{"formula": "gas-phase reaction SiCl(CH3)3 + Si(OH)(CH3)(OSiH3)2 → Si(CH3)(OSiH3)2(OSi(CH3)3) + HCl", "case": "second reactant: a molecular model of a silanol beside a methyl; surface modeled: a low-k organosilicate", "xc": "PBE0-D3(BJ)//ωB97X-D3(BJ)", "remark": "not checked against measurements", "activation enthalpy ΔH‡ at 298 K for the singlet pathway from isolated reactants [kJ mol⁻¹]": 93.6}
{"formula": "gas-phase reaction Mo(NtBu)2(StBu)2 + H2 → Mo(NtBu)2H(StBu) + tBuSH", "xc": "ωB97M-V//PBE0-D3(BJ)", "remark": "not checked against measurements", "Δ‡H (one step, 298 K, from separated reactants) [kJ mol⁻¹]": 131.7, "Gibbs free energy of activation at 298 K and 1 bar (one step, relative to separated reactants) [kJ mol⁻¹]": 166, "Gibbs free energy of activation at 500 K and 1 bar (one step, relative to separated reactants) [kJ mol⁻¹]": 190, "Gibbs free energy of activation at 700 K and 1 bar (one step, relative to separated reactants) [kJ mol⁻¹]": 215}
{"formula": "gas-phase reaction Ca(OiPr)2 → Ca(OH)(OiPr) + propene", "xc": "PBE0-D3(BJ)", "remark": "not checked against measurements", "enthalpy of activation, ΔH‡, at T = 298 K for one step [kJ mol⁻¹]": 261.9, "Δ‡S (one step, 298 K, 1 bar) [J/(mol K)]": 4}
{"formula": "the gas-phase reaction Ti(NEtMe)4 + HF → TiF(NEtMe)3 + HNEtMe", "xc": "ωB97M(2)//PBE0-D3(BJ)", "remark": "not checked against measurements; the reactants first form a complex; the barrier from the reactants' complex may be much higher", "Δ‡H (one step, 298 K, from separated reactants) [kJ mol⁻¹]": -40.9}
{"formula": "the gas-phase reaction SiMe3(iBu) → SiHMe3 + Me2C=CH2", "xc": "r2SCAN-D4//PBE0-D3(BJ)", "remark": "not checked against measurements", "enthalpy of activation, ΔH‡, at T = 298 K for one step [kJ mol⁻¹]": 318.3}
{"formula": "the gas-phase reaction SiCl3(CH2CH2CH3) + Si(NH2)(OSiH3)3 → Si(OSiH3)3(NHSiCl2(CH2CH2CH3)) + HCl", "case": "second reactant: a molecular model of an amino group on oxide; surface modeled: silicon oxynitride", "xc": "PW6B95-D3(BJ)//ωB97X-D3(BJ)", "remark": "not checked against measurements", "activation enthalpy ΔH‡ at 298 K for the singlet pathway from isolated reactants [kJ mol⁻¹]": 35.6}
{"formula": "vapor-phase H2 addition to MoO2F2 producing MoH(O)(OH)F2", "xc": "CCSD(T)//ωB97X-D3(BJ)", "remark": "not checked against measurements; its basis overbinds saddles with such heavy atoms, so the barrier is probably too low", "activation enthalpy ΔH‡ at 298 K for the singlet pathway from isolated reactants [kJ mol⁻¹]": 162.9}
{"formula": "gas-phase reaction AsH2(nPr) → AsH + C3H8", "xc": "r2SCAN-D4//PBE0-D3(BJ)", "remark": "not checked against measurements; the products need a change of spin", "enthalpy of activation, ΔH‡, at T = 298 K for one step [kJ mol⁻¹]": 198.3}
{"formula": "gas-phase abstraction reaction of H atoms with IrH(CO)4 to give Ir(CO)4 and H2", "xc": "CCSD(T)//ωB97X-D3(BJ)", "remark": "the same calculation in ωB97M-V missed its lab check on activation energies; strong spin-orbit coupling is left out; its basis overbinds saddles with such heavy atoms, so the barrier is probably too low", "Δ‡H at 298 K (doublet PES, referenced to separated reactants) [kJ mol⁻¹]": 0.6}
{"formula": "gas-phase reaction MoOF4 + Si(OH)(OSiH3)3 → MoO(OH)F3 + SiF(OSiH3)3", "case": "second reactant: a molecular model of a lone silanol; surface modeled: silica", "xc": "ωB97M-V//ωB97X-D3(BJ)", "remark": "not checked against measurements", "activation enthalpy ΔH‡ at 298 K for the singlet pathway from isolated reactants [kJ mol⁻¹]": 6.1}
{"formula": "the gas-phase reaction Al(CH3CH(CH2)CH3)2F → AlH(CH3CH(CH2)CH3)F + CH3C(CH2)CH3", "xc": "r2SCAN+rVV10//PBE0-D3(BJ)", "remark": "the same calculation in ωB97M-V missed its lab check on main-group barriers; the saddle lies below the separated products", "ΔH‡ at 298 K for one step [kJ mol⁻¹]": 94.7}
{"formula": "gas-phase reaction MoCl5 + CH3OH → Mo(CH3O)Cl4 + HCl", "xc": "r2SCAN-D4//ωB97X-D3(BJ)", "remark": "the same calculation in ωB97M-V missed its lab check on activation energies", "Δ‡H at 298 K (doublet PES, referenced to separated reactants) [kJ mol⁻¹]": -15.7}
{"formula": "the gas-phase protolysis Ir(CH2CHCH2)(CO)3 + CH3OH → Ir(CH3O)(CO)3 + CH3CHCH2", "xc": "PW6B95-D3(BJ)//ωB97X-D3(BJ)", "remark": "the same calculation in ωB97M-V missed its lab check on activation energies", "activation enthalpy ΔH‡ at 298 K for the singlet pathway from isolated reactants [kJ mol⁻¹]": 79.4}
{"formula": "the gas-phase oxidative addition Mo(CH2CHCH2)Cp(CO) + NH3 → MoH(CH2CHCH2)(NH2)Cp(CO)", "xc": "ωB97M-V//ωB97X-D3(BJ)", "remark": "this method missed its lab check on activation energies", "activation enthalpy ΔH‡ at 298 K for the singlet pathway from isolated reactants [kJ mol⁻¹]": 38.6}
{"formula": "gas-phase reaction Al(nBu)Cl2 → AlHCl2 + C4H8", "case": "C4H8: 1-butene", "xc": "ωB97M-V//PBE0-D3(BJ)", "remark": "this method missed its lab check", "enthalpy of activation, ΔH‡, at T = 298 K for one step [kJ mol⁻¹]": 138.8, "one-step free-energy barrier, ΔG‡, at T = 298 K and p = 1 bar [kJ mol⁻¹]": 141, "one-step free-energy barrier, ΔG‡, at T = 500 K and p = 1 bar [kJ mol⁻¹]": 142, "one-step free-energy barrier, ΔG‡, at T = 700 K and p = 1 bar [kJ mol⁻¹]": 142}
{"formula": "gas-phase reaction Se(SiMe3)2 + H2O → Se(SiMe3)(OH) + SiHMe3", "xc": "ωB97M-V//PBE0-D3(BJ)", "remark": "not checked against measurements; the barrier from the reactants' complex may be much higher", "Δ‡H (one step, 298 K, from separated reactants) [kJ mol⁻¹]": 400.1, "Gibbs free energy of activation at 298 K and 1 bar (one step, relative to separated reactants) [kJ mol⁻¹]": 437, "Gibbs free energy of activation at 500 K and 1 bar (one step, relative to separated reactants) [kJ mol⁻¹]": 465, "Gibbs free energy of activation at 700 K and 1 bar (one step, relative to separated reactants) [kJ mol⁻¹]": 493}
{"formula": "the gas-phase reaction Sn(NMe2)4 + NH3 → Sn(NH2)(NMe2)3 + HNMe2", "xc": "ωB97M(2)//PBE0-D3(BJ)", "remark": "not checked against measurements; the barrier from the reactants' complex may be much higher", "Δ‡H (one step, 298 K, from separated reactants) [kJ mol⁻¹]": 38.1}
{"formula": "gas-phase reaction SiPh(OMe)3 + NH3 → SiPh(NH2)(OMe)2 + MeOH", "xc": "CCSD(T)//PBE0-D3(BJ)", "remark": "not checked against measurements; the barrier from the reactants' complex may be much higher", "Δ‡H (one step, 298 K, from separated reactants) [kJ mol⁻¹]": 124.8}
{"formula": "gas-phase reaction Ti(NEt2)4 + H2 → TiH(NEt2)3 + HNEt2", "xc": "r2SCAN-D4//PBE0-D3(BJ)", "remark": "not checked against measurements", "Δ‡H (one step, 298 K, from separated reactants) [kJ mol⁻¹]": 103.2}
{"formula": "vapor-phase CH3OH addition to MoOCl4 producing Mo(CH3O)(OH)Cl4", "xc": "PW6B95-D3(BJ)//ωB97X-D3(BJ) (ωB97X-V for some structures)", "remark": "not checked against measurements", "activation enthalpy ΔH‡ at 298 K for the singlet pathway from isolated reactants [kJ mol⁻¹]": 84.4}
{"formula": "gas-phase oxygen atom transfer reaction MoOCl4 + CO → MoCl4 + CO2", "xc": "PBE0-D3(BJ)//ωB97X-D3(BJ)", "remark": "the same calculation in ωB97M-V missed its lab check on activation energies; a far lower saddle may exist", "activation enthalpy ΔH‡ at 298 K for the singlet pathway from isolated reactants [kJ mol⁻¹]": 127.0}
{"formula": "oxidative addition Mo(CO)5(g) + HCl(g) → MoHCl(CO)5(g)", "xc": "ωB97M-V//ωB97X-D3(BJ)", "remark": "this method missed its lab check on activation energies; part of the path wasn't followed, so the barrier may be higher", "activation enthalpy ΔH‡ at 298 K for the singlet pathway from isolated reactants [kJ mol⁻¹]": -11.8}
{"formula": "gas-phase oxygen atom transfer reaction Pt(CH3)2 + N2O → PtO(CH3)2 + N2", "xc": "r2SCAN-D4//ωB97X-D3(BJ)", "remark": "the same calculation in ωB97M-V missed its lab check on activation energies", "activation enthalpy ΔH‡ at 298 K for the singlet pathway from isolated reactants [kJ mol⁻¹]": 75.9}
{"formula": "ZrCl3 + SiCl4 abstraction channel of the gas-phase ZrCl4 + SiCl3 reaction", "xc": "PW6B95-D3(BJ)//ωB97X-D3(BJ)", "remark": "the same calculation in ωB97M-V missed its lab check on activation energies; the saddle lies below the separated products", "Δ‡H at 298 K (doublet PES, referenced to separated reactants) [kJ mol⁻¹]": 11.3}
{"formula": "gas-phase reaction RuO4 + SiH3NHSiH3 → RuO3(N(SiH3)2)(OH)", "case": "second reactant: a molecular model of an imide bridge; surface modeled: silicon nitride", "xc": "PW6B95-D3(BJ)//ωB97X-D3(BJ)", "remark": "not checked against measurements; spin-contaminated; part of the path wasn't followed, so the barrier may be higher", "activation enthalpy ΔH‡ at 298 K for the singlet pathway from isolated reactants [kJ mol⁻¹]": 125.4}
{"formula": "the gas-phase reaction Rh(allyl)(chd) + H2 → RhH(chd) + propene", "case": "chd: 1,3-cyclohexadiene", "xc": "ωB97M-V//PBE0-D3(BJ)", "remark": "not checked against measurements; a lower saddle may have been missed; oxidative addition wasn't searched", "Δ‡H (one step, 298 K, from separated reactants) [kJ mol⁻¹]": 179.1, "Gibbs free energy of activation at 298 K and 1 bar (one step, relative to separated reactants) [kJ mol⁻¹]": 213, "Gibbs free energy of activation at 500 K and 1 bar (one step, relative to separated reactants) [kJ mol⁻¹]": 236, "Gibbs free energy of activation at 700 K and 1 bar (one step, relative to separated reactants) [kJ mol⁻¹]": 261}
{"formula": "gas-phase reaction Cr(acac)3 + NH3 → Cr(NH2)(acac)2 + Hacac", "case": "acac: acetylacetonato", "xc": "r2SCAN-D4//PBE0-D3(BJ)", "remark": "not checked against measurements; the saddle lies below the separated products; the barrier from the reactants' complex may be much higher", "Δ‡H (one step, 298 K, from separated reactants) [kJ mol⁻¹]": 134.5}
{"formula": "gas-phase reaction Si(CH3)3(N(C(CH3)(NCH(CH3)2))(CH(CH3)2)) → Si(CH3)3(N(C(CH3)(NH))(CH(CH3)2)) + CH3CHCH2", "xc": "ωB97M-V//PBE0-D3(BJ)", "remark": "this method missed its lab check on main-group barriers", "ΔH‡ at 298 K for one step [kJ mol⁻¹]": 277.3}
{"formula": "gas-phase reaction of IrF6 with CH3CH(CH3)OH to form Ir(CH3CH(CH3)O)F5 by proton transfer and HF elimination", "xc": "r2SCAN-D4//ωB97X-D3(BJ)", "remark": "the same calculation in ωB97M-V missed its lab check on activation energies; strong spin-orbit coupling is left out", "enthalpy change from separated reactants to the quartet-path TS at 298 K [kJ mol⁻¹]": 125.6}
{"formula": "the gas-phase reaction AlH2(N(CH3)2) → AlH3 + CH3NCH2", "xc": "PBE0-D3(BJ)", "remark": "the same calculation in ωB97M-V missed its lab check on main-group barriers; the saddle lies below the separated products", "ΔH‡ at 298 K for one step [kJ mol⁻¹]": 154.6, "ΔS‡ at 298 K and 1 bar for one step [J/(mol K)]": 7}
{"formula": "gas-phase ligand exchange Ru(acac)2(CO)2 + SiH2Cl2 → Ru(acac)Cl(CO)2 + SiH2ClOC(CH3)(CHC(CH3)(O))", "case": "acac: acetylacetonate", "xc": "r2SCAN-D4//ωB97X-D3(BJ) (ωB97X-V for some structures)", "remark": "not checked against measurements", "activation enthalpy ΔH‡ at 298 K for the singlet pathway from isolated reactants [kJ mol⁻¹]": 91.0}
{"formula": "gas-phase abstraction Ir(MeCp)(cod) + OH → Ir(cyclo[C(CH2)CHCHCHCH])(cod) + H2O", "case": "cod: 1,5-cyclooctadiene", "xc": "r2SCAN-D4//ωB97X-D3(BJ)", "remark": "the same calculation in ωB97M-V missed its lab check on activation energies", "Δ‡H at 298 K (doublet PES, referenced to separated reactants) [kJ mol⁻¹]": -47.9}